Simulation summary

HF-mediated Ga–As bond scission in the GaAs model cluster Ga(OH)2(H2O)-AsH2 in water, no explicit water beyond the model, etchant concentration 1 mol·L⁻¹, initial binding of the new group at the metal by LC-ωPBE-D3(BJ)/SMD//B3LYP-D4 (remark: this method missed its lab check; in ωB97M-V/SMD it lies below a neighboring minimum, so is no barrier from that side; the vibrations don't confirm a saddle; includes the metal's uptake of water; the metal may hold too few waters) -> Gibbs free energy of TS3 (Ga-As bond cleavage) relative to the separated reactants at 25 °C -17.2 kJ mol⁻¹
reaction Ta(CH3)3Cl2* + Si* → Ta(CH3)3Cl* + SiCl* on Si-terminated TaSi2(10-12) precovered with 11.8 Si per nm², lateral cell area: 1.53 nm² by RPBE//rev-vdW-DF2 (remark: the surface itself rearranges; the saddle has no imaginary mode on a rigid slab; the barrier may be too low, as DFT didn't follow the whole path; DFT didn't follow the whole path) -> activation barrier from reactants adsorbed at infinite separation 1.59 eV
amorphous In-Zn mixed oxide with a molar In-to-Zn ratio of 1:1, O atom (bonded to 2 In and 1 Zn; to 3 In and 1 Zn without the defect; 3.99 Å from the defect) at an O vacancy (charge +2; the missing O was bonded to 3 In and 1 Zn; nearest metals Zn at 1.8 Å, In at 2.5 Å, In at 2.7 Å, In at 2.7 Å and Zn at 3.0 Å) by r2SCAN (remark: not checked against measurements; a learned potential made the glass; includes a lasting rearrangement of the glass; without the cell's charged background, about 0.2 eV higher per unit of positive charge; with the core hole its sign may differ) -> O 1s XPS binding energy shift (initial-state approximation) referenced to the mean of all O sites in the defect-free film -0.26 eV, O 1s binding energy shift in the initial-state approximation, relative to the same atom without the defect -0.47 eV
clean InP(110) surface, reaction Te(C2H5)2(g) → TeC2H5* + C2H5* (dissociative adsorption; TeC2H5 goes to the In atom and C2H5 to the P atom) at two bonded surface atoms (bare In and bare P), lateral cell size 1.47 nm² by rev-vdW-DF2//r²SCAN+rVV10 (remark: not checked against measurements) -> energy of adsorption of the unreacted species (exothermic taken as negative) -1.37 eV, relative energy of the product (non-interacting reactants taken as zero) -1.66 eV
intermediate IM2 in the attack of HCl on VO(OH)2-OVO(OH)2 (a molecular model of V2O5) leading to V–O cleavage in water, 3 further explicit waters, etchant at 1 mol/L, its parts already together, a path on which the metal first binds the new group; at this point: with the bond whole and a new group other than water on the metal by B3LYP-D4/C-PCM -> d(V–O) for the bond to the leaving group 1.846 angstrom, internuclear separation R(V–Cl) of the new bond 2.248 angstrom, new bond–leaving group bond angle 110 deg
adsorbate-free CoSi2(111) cut to expose an intact Si-Co-Si sandwich layer, surface Co atom (bonded to 7 Si, and to Si of the adsorbate; 0.6 Å below the adsorbate-free surface's top heavy atom) beside reacted SiI4 (split into I2Si (on Co and Si) and 2 × I (on Co and Si)), 0.91 nm⁻² coverage by RPBE ΔSCF on r²SCAN+rVV10 geometries (remark: its lab check passed, but had no case like this; other products may be lower) -> ΔBE(Co 2p3/2) vs. the substrate peak 0.10 eV
aqueous cleavage of the Ge-O bond of Ge(OH)3-OSiH3 (a cluster model of SiGe's oxide) by oxalic acid, 3 extra explicit H2O, [etchant] = 1 M, associative pathway by r²SCAN-D4/SMD//B3LYP-D4 (remark: this method missed its lab check) -> Gibbs free energy barrier at 25 °C (largest rise from the reactants or any preceding minimum) 37.8 kJ mol⁻¹, base-10 logarithm of the per-bond Eyring rate in s⁻¹ at 25 °C and an etchant concentration of 1 mol L⁻¹ 6.2
Ce_Zn-doped MgZnO2 (Pmc21) at 6.25% site fraction, 1.3×10²¹ Ce/cm³, ordered-alloy model without spin-orbit coupling, periodic arrangement of neutral dopant atoms, undoped bulk r2SCAN cell dimensions by LAK on r²SCAN geometries (remark: not checked against measurements) -> Fermi energy E_F above the conduction-band minimum (CBM) 1.016 eV